Crystal & Symmetry & Case & Method & Remark & Surface formation energy [J/m^2] & experimental value \\
\hline
rutile VO2(001) surface & P4_2/mnm, No. 136 & 7.0 Å thick film & MACE-MPA-0 (machine-learned potential) & - & 1.4 & - \\
MnSnGe(100) surface & P4/nmm, No. 129 & 10.8 Å thick film & SevenNet-0 (machine-learned potential) & not the ground state & 0.5 & - \\
Ti4CN3(11-20) surface & R-3m, No. 166 & 7.5 Å thick film & PET-OMat-S (machine-learned potential) & - & 2.8 & - \\
WTiO4(100) surface & I-4m2, No. 119 & 7.9 Å thick film & GGA-PBE & - & 0.8 & - \\
NbMoAs2(010) surface & P2_1/m, No. 11 & 6.9 Å thick film & PW91 & doubtful: it includes the strain energy of another functional's geometry & 1.6 & - \\
HfTa2Si6 & C222 & (001) surface, 19.9 Å film & SevenNet-0 (machine-learned potential) & - & 1.6 & - \\
stishovite (SiO2) & P42/mnm & (100) surface, 19.0 Å film & r²SCAN & doubtful: it includes the strain energy of another functional's geometry & 1.4 & SiO2 (amorphous): mean surface energy 0.27 J/m² (surface enthalpy) \\
D0a Cu3Al(100) surface & - & 8.5 Å thick film & r²SCAN & doubtful: it includes the strain energy of another functional's geometry & 1.5 & - \\